Ra2BaPoO6 (Fm-3m)
functional: HSE06
computed Eg: 3.63 eV